V2ZnBa3O9 (P-3m1, no. 164); PBE+U; lattice constant a 5.683 Å; lattice constant c 6.981 Å
Sn5SiC6 (P31m); DFT-r2SCAN; lattice constant a 6.030 Å; lattice constant c 5.699 Å; density 6.418 g/cm³; mean distance to the nearest neighbour 2.053 Å
RuCoPd2Si8 (P4mm); DFT-PBEsol; lattice constant a 3.847 Å; lattice constant c 11.86 Å; density 5.652 g/cm³; mean distance to the nearest neighbour 2.387 Å; shortest distance from Si to its first shell of neighbours 2.286 Å; longest distance from Si to its first shell of neighbours 2.953 Å
Os4TlCsO12 (I-4m2, no. 119); DFT-PBEsol (remark: doubtful: the cells may differ in a second way, such as a distortion that only some of them made, so their differences needn't come from the stated change); lattice constant a 7.127 Å; lattice constant c 10.12 Å; mean distance from the Tl site to its 6 nearest neighbours 3.119 Å
VTa2C3 (Immm, no. 71), -1.2% isotropic strain within the (001) plane; DFT-r2SCAN; lattice constant a 3.062 Å; lattice constant b 4.335 Å; lattice constant c 9.362 Å; density 11.99 g/cm³; mean distance to the nearest neighbour 2.164 Å; shortest distance from V to its first shell of neighbours 2.160 Å
SnSi4C5 (I-4m2, no. 119), -1.5% isotropic strain within the (001) plane; DFT-PBE; lattice constant a 3.140 Å; lattice constant c 22.94 Å; density 4.275 g/cm³; mean distance to the nearest neighbour 1.921 Å; shortest distance from C to its first shell of neighbours 1.885 Å; longest distance from C to its first shell of neighbours 2.126 Å
BN (P-6m2), -0.8% biaxial strain in the (0001) plane; rev-vdW-DF2; lattice constant a 2.490 Å; density 2.370 g/cm³; mean distance to the nearest neighbour 1.438 Å; shortest distance from B to its first shell of neighbours 1.438 Å; longest distance from B to its first shell of neighbours 1.438 Å; strain normal to the (0001) plane -0.045 % [measured: unstrained BN (cubic, zincblende, F-43m): density = 3.48 g/cm³ (theoretical density); unstrained BN (α-BN, graphite type, P-6m2): a = 2.504, c = 6.674 Å]
Ga5CoY (P4/mmm, no. 123), +4.5% isotropic strain within the (001) plane; DFT-PBE; lattice constant a 4.418 Å; lattice constant c 6.661 Å; density 6.342 g/cm³; mean distance to the nearest neighbour 2.676 Å; shortest distance from Co to its first shell of neighbours 2.547 Å; longest distance from Co to its first shell of neighbours 2.547 Å [measured: unstrained Ga5CoY (HoCoGa5 type, P4/mmm): a = 4.218, c = 6.805 Å]
WSSe (Cm, no. 8), +1.6% isotropic strain within the (100) plane; PBE+D3(BJ); lattice constant a 25.47 Å; lattice constant b 3.268 Å; lattice constant c 5.657 Å; density 8.532 g/cm³; mean distance to the nearest neighbour 2.460 Å; shortest distance from W to its first shell of neighbours 2.413 Å
Ru6YLaSi4 (Pmmm, no. 47), -1% isotropic strain within the (010) plane; DFT-PBEsol; lattice constant a 3.585 Å; lattice constant b 5.597 Å; lattice constant c 9.485 Å; density 8.260 g/cm³; mean distance to the nearest neighbour 2.524 Å; shortest distance from Si to its first shell of neighbours 2.387 Å
SnSrO3 (Imma, no. 74); DFT-PBE; lattice constant a 5.792 Å; lattice constant b 8.160 Å; lattice constant c 5.837 Å; density 6.123 g/cm³; mean distance to the nearest neighbour 2.173 Å; shortest distance from O to its first shell of neighbours 2.088 Å [measured: SnSrO3 (orthorhombic, Pnma): density = 6.56 g/cm³ (powder, X-ray density)]
In9V3Si (P63/mmc, no. 194); DFT-PBE; lattice constant a 8.359 Å; lattice constant c 8.989 Å
SnNiRhMn (F-43m, no. 216), +1% isotropic strain within the (111) plane; DFT-PBEsol; lattice constant a 6.138 Å; density 9.631 g/cm³; mean distance to the nearest neighbour 2.619 Å; shortest distance from Ni to its first shell of neighbours 2.610 Å; longest distance from Ni to its first shell of neighbours 2.674 Å; strain normal to the (111) plane -0.742 %
Tl4MnBiF9 (Pmc21); PBE+U; lattice constant a 7.371 Å; lattice constant b 11.17 Å; lattice constant c 7.047 Å
La2CuAl (P4/mmm); DFT-PBE; lattice constant a 3.668 Å; lattice constant c 7.731 Å; density 5.881 g/cm³; mean distance to the nearest neighbour 3.215 Å
NaKZnO2 (I4mm), at 7.5 GPa; DFT-PBEsol; lattice constant a 3.429 Å; lattice constant c 12.77 Å; density 3.526 g/cm³; mean distance to the nearest neighbour 2.014 Å; mean distance from the K site to its 5 nearest neighbours 2.466 Å
TaTi (Cmmm, no. 65), +2% isotropic strain within the (001) plane; DFT-PBEsol; lattice constant a 3.293 Å; lattice constant b 4.683 Å; lattice constant c 4.472 Å; density 11.02 g/cm³; mean distance to the nearest neighbour 2.777 Å; shortest distance from Ti to its first shell of neighbours 2.777 Å
AlIn3O6 (R3, no. 146), +1.6% isotropic strain within the (0001) plane; DFT (LDA); lattice constant a 5.378 Å; lattice constant c 13.72 Å; density 6.776 g/cm³; mean distance to the nearest neighbour 1.995 Å; shortest distance from In to its first shell of neighbours 2.107 Å; longest distance from In to its first shell of neighbours 2.269 Å
Co4LuB (P6/mmm, no. 191), ferromagnetic; DFT-PBEsol; lattice constant a 4.871 Å; lattice constant c 6.754 Å; density 10.09 g/cm³; mean distance to the nearest neighbour 2.212 Å [measured: Co4LuB (CeCo4B type, P6/mmm): a = 4.94 Å (298 K)]
Mg2PCl (R3m), +1.2% biaxial strain in the (0001) plane; DFT-PBE; lattice constant a 4.302 Å; lattice constant c 19.68 Å; density 1.817 g/cm³; mean distance to the nearest neighbour 2.487 Å; shortest distance from P to its first shell of neighbours 2.389 Å; longest distance from P to its first shell of neighbours 2.497 Å
W4S7Se (P3m1, no. 156); rev-vdW-DF2; lattice constant a 3.186 Å; lattice constant c 24.97 Å; density 7.859 g/cm³; mean distance to the nearest neighbour 2.428 Å; shortest distance from S to its first shell of neighbours 2.413 Å; longest distance from S to its first shell of neighbours 2.420 Å
Zn2Hg3MgS6 (P3m1, no. 156), ε_[0001] = -0.75%, uniaxial; DFT-PBE; lattice constant a 4.072 Å; lattice constant c 19.93 Å; density 5.507 g/cm³; mean distance to the nearest neighbour 2.448 Å; shortest distance from Zn to its first shell of neighbours 2.342 Å; longest distance from Zn to its first shell of neighbours 2.447 Å
Si8C7Ge (Pm, no. 6), ε_[010] = +1.5%, uniaxial; DFT-PBEsol; lattice constant a 5.512 Å; lattice constant b 3.181 Å; lattice constant c 10.48 Å; density 3.446 g/cm³; mean distance to the nearest neighbour 1.916 Å; shortest distance from Ge to its first shell of neighbours 2.191 Å
Ga4Te3Se (P3m1, no. 156), +0.75% isotropic strain within the (0001) plane; PBE+D3(BJ); lattice constant a 4.037 Å; lattice constant c 16.39 Å; density 5.317 g/cm³; mean distance to the nearest neighbour 2.545 Å; shortest distance from Te to its first shell of neighbours 2.666 Å; longest distance from Te to its first shell of neighbours 2.670 Å